BaGe2As2 (P42mc, tetragonal)
functional: G0W0 with the Wannier-Mott model (from r2SCAN)
remark: estimated for the indirect exciton, with the direct one at 1.06 eV, and with the binding by the Wannier-Mott model
calculated optical bandgap at the G0W0/BSE level: 0.82 eV

SrHgSb2O7 (Imma, orthorhombic)
functional: G0W0 with the Bethe-Salpeter equation (from r2SCAN)
remark: estimated for the indirect exciton, with the direct one at 3.23 eV
calculated optical bandgap at the G0W0/BSE level: 3.01 eV